Calculated properties

compound	symmetry	case	theory	remark	result
O-deficient, Lu-doped monoclinic Hf0.5Zr0.5O2 (P21/c), 12.5% of cation sites holding Lu and 3.12% of O sites empty for charge neutrality	-	stress-free, one quasi-random Hf14Zr14Lu4O62 cell	DFT (LDA)	not checked against measurements	shortest edge of the pseudocubic cell 5.117 Å; middle edge of the pseudocubic cell 5.156 Å; longest edge of the pseudocubic cell 5.265 Å
Si	Fd-3m	cleavage through a sheet of interstitial H in the (111) plane, 7.8 H per nm² or 1 per primitive cell of the plane, neutral cell, cut between atomic planes 2.36 Å apart	DFT (r2SCAN)	the guests' form in the crystal is probably only metastable; on a k-mesh that may miss the band edges	calculated band gap (at a rigid opening of 0.25 Å) 0.00 eV; calculated band gap (at a rigid opening of 0.36 Å) 0.00 eV; calculated band gap (at a rigid opening of 0.45 Å) 0.00 eV; calculated band gap (at a rigid opening of 0.65 Å) 0.00 eV; calculated band gap (at a rigid opening of 0.9 Å) 0.00 eV; calculated band gap (at a rigid opening of 1.4 Å) 0.25 eV